First-principles data

amorphous In-Ga-Zn oxide (In:Ga:Zn = 2:3:1), O atom (bonded to 1 In and 2 Ga; 3.91 Å from the defect) at an O vacancy with one H 5.5 Å away (charge +1; as H on metal; the missing O was bonded to 1 In and 2 Ga; the metals nearest to the vacant site are Ga at 1.8 Å, Ga at 2.1 Å, In at 2.3 Å, Ga at 2.8 Å and Ga at 3.3 Å) by LAK on r²SCAN geometries (remark: such values missed their lab check; a learned potential made the glass) => oxygen-17 quadrupolar coupling C_Q 5.59 MHz
regular Si-O bond near the SiO$_2$/Si(001) interface, 0.7 Å into the amorphous SiO2 from interface 1, total charge 0, reaction: among the atoms of Si-O + HCl, a step that breaks Cl-H and forms Si-Cl and O-H by RPBE + transition-state theory with a kT/h prefactor (remark: one path at one site in one model; a more direct path may be much lower; not checked against measurements) => common logarithm of the forward rate coefficient in s⁻¹, with zero-point correction, at 125 °C -10.0, common logarithm of the forward rate coefficient in s⁻¹, with zero-point correction, at 400 °C -0.4
amorphous GaF$_3$ model, reaction Ga* + 3 F* + 3 H(Me2amd)(g) → Ga vacancy + Ga(Me2amd)3(g) + 3 HF(g) (Me2amd = N,N'-dimethylacetamidinate) at a top Ga atom (originally bonded to 5 F), 1.39 nm^2 surface supercell by ωB97M-V//r²SCAN+rVV10 (remark: r2SCAN+rVV10 missed its lab check on which materials etch; one site of one small amorphous model) => overall reaction energy per removed atom 3.09 eV
HCOOH(ads) → COOH(ads) + H(ads) on Mo(110) at an I precoverage of 5.3 nm⁻², cell cross-section 1.12 nm^2 by RPBE//rev-vdW-DF2 (remark: the barrier may be too high, as the path starts above the reactants' lowest state; the layer rearranges into a higher form than its reference, and a lower one may exist; any barrier to entering the layer is left out) => transition-state level on the energy profile, with the gas-phase reactant as zero 0.70 eV
gas-phase reaction EtCpRh(CO)2 + PH$_3$ → Rh(PH$_2$)(CO)$_2$ + EtCpH, EtCpH: 1-ethylcyclopentadiene by PBE0-D3(BJ)//ωB97X-D3(BJ) (remark: the same calculation in ωB97M-V missed its lab check on transition metals' reaction enthalpies) => reaction enthalpy ΔH$_r$ (298 K) 133.1 kJ mol⁻¹
zb-GaN:Mg,Ta with Mg on 16.7% and Ta on 8.33% of cation sites, zero pressure, one Ga$_{36}$Mg$_8$Ta$_4$N$_{48}$ SQS by r²SCAN+rVV10 (remark: not checked against measurements) => total energy difference with respect to the wurtzite phase 80.7 meV per formula unit
amorphous In-Zn-O with In:Zn = 2:1, In atom (with a share of the trapped electrons; neighbours O at 2.08, 2.18, 2.24 and 2.50 Å; nearest metal In at 2.88 Å; 1.33 Å from the defect) at an O vacancy (charge 0; the missing O was bonded to 3 In; nearest metals In at 1.3 Å, In at 1.7 Å, In at 3.4 Å, Zn at 3.5 Å and In at 3.5 Å) by r²SCAN (remark: not checked against measurements; a learned potential made the glass; the structure isn't a minimum in HSE06; it may ionize in a larger cell; includes a lasting rearrangement of the glass; with the core hole its sign may differ) => initial-state chemical shift of the In 1s binding energy from its mean in the defect-free film -0.11 eV, initial-state contribution to the In 1s binding energy shift, referenced to the same atom with no defect present 0.13 eV
amorphous-phase WO$_3$, reaction W-O + HCl → W-Cl + H-O of one molecule with one W-O bond, at one 1.7 Å bond picked for a low transition state, with the attacked W bonded to 5 O, and the leaving O to 1 W, with the molecule beside it, before it reacts by r²SCAN+rVV10 (remark: a learned potential made the glass; its cells are open ones, with large voids) => W(attacked)–O(leaving) distance 1.70 angstrom, W(attacked)–Cl(molecule) distance 3.11 angstrom, distance between the Cl of the molecule and the transferred H 1.29 angstrom, d(O_leaving–H_transferred) 3.15 angstrom
clean Pt(111) surface, surface Pt atom (bonded to 9 Pt, and to N of the adsorbate; 0.1 Å above the adsorbate-free surface's top heavy atom; one of 2 alike) beside the adsorbed product of the step NH3 → NH2* + H* (NH3 dissociates at a bond to H), coverage = 0.94/nm2 by r²SCAN+rVV10 (remark: the program warned about the relaxation's electronic state; the product may have lower forms) => minimum bond distance r$_{min}$(Pt–Pt) 2.75 angstrom, Pt-Pt bond length (max) 2.90 angstrom, substrate–adsorbate bond distance d(Pt–N) 2.06 angstrom
isolated W adatom on Cu(100) covered with 0.25 ML of I by GGA-PBEsol (remark: not checked against measurements; it may sink or react before it hops; the added element's arrangement is assumed) => lowest hopping diffusion barrier 0.882 eV
Sb-doped In$_2$O$_3$ (Ia-3, 4.8×10²⁰ cm⁻³, 1.56% of In sites substituted), periodic supercell, dopant charge state q = 0, site next to 6 O, undoped r2SCAN cell parameters, SOC not included by r²SCAN (remark: not checked against measurements) => number of conduction electrons per impurity atom 2
bilayer of BiTeI (I-Bi-Te from the bottom) on BiTeI (Te-Bi-I from the bottom) with its upper layer shifted 1/6 of the cell's long diagonal from AbC CbA stacking, sites lettered from the bottom, anions in capitals, AbC AcB is at 1/3 by r²SCAN+rVV10 (remark: not checked against measurements) => ΔE vs. AbC AcB stacking 49.14 meV per unit cell, interlayer spacing d (between the facing atomic planes) 3.776 angstrom, electrostatic potential difference (vacuum above minus vacuum below) 0.6 mV